r²SCAN+rVV10 gives SiH<sub>4</sub> adsorbed on the clean Ti(0001) surface (coverage 0.84 per nm², reacted: split into SiH (on Ti) and 3 × H (on Ti), 3 Si-H bonds opened) (remark: the slab's magnetism is unchecked; the slab's magnetism is probably much exaggerated; some Bader basins are ill defined) a q<sub>Bader</sub>(adsorbate), summed over its original atoms of -3.19 e. PBE0-D3(BJ)//ωB97X-D3(BJ) predicts that the gas-phase dissociation GeH2(NMe2)2 → GeH2(NMe2) + NMe2 (remark: not checked against measurements) has a bond dissociation energy at 0 K of 2.82 eV.